Calculated properties

A neutral native I interstitial in KGeO₆I (#149) (supercell of 54 atoms) was studied in r2SCAN+rVV10 (remark: doubtful: the moment doesn't fit the electron count, so bands are partly filled on this k-mesh), where its total spin magnetic moment of the cell equals 0.849 Bohr magnetons and its highest spin magnetic moment among all atomic sites equals 0.058 Bohr magnetons.